Simulation summary

Task: estimate the DFT-PBEsol result for GeSiS2Se2 (C2).
Answer: bulk modulus B 22 GPa

Task: estimate the DFT (r2SCAN) result for TiGeO4 (I-4m2) (1/1 superlattice).
Answer: highest Gamma-point phonon wavenumber of the calculated cell 765.3 cm-1

Task: estimate the DFT-PBEsol result for Rh10SnPb (C2/m) (+2% uniaxial strain along [100]).
Answer: V/N 14.7 Å3/atom

Q: What does DFT (r2SCAN) give for Ba2FeSbO6 (Fm-3m) (remark: not the ground state)?
A: The electron effective mass m* is 0.60 m_0.

Task: estimate the DFT (r2SCAN) result for MnFe2Zn4 (R-3m).
Answer: D_calc 7.673 g/cm3, average nearest-neighbor distance ⟨dNN⟩ 2.526 Å, cell length a 4.147 Å and average Fe-site bond length (14 nearest neighbors) 2.732 Å

Task: estimate the DFT-PBEsol result for SrSiAs2 (I-42d) (remark: doubtful).
Answer: εs 19.1

Task: estimate the DFT (r2SCAN) result for Cs2KMoBr3F3 (Fmm2) (remark: doubtful: two programs disagree under PBEsol).
Answer: highest spin magnetic moment among all atomic sites 1.902 Bohr magnetons

Task: estimate the DFT (r2SCAN) result for HfFe4Pd (F-43m).
Answer: V/N 13.7 Å3/atom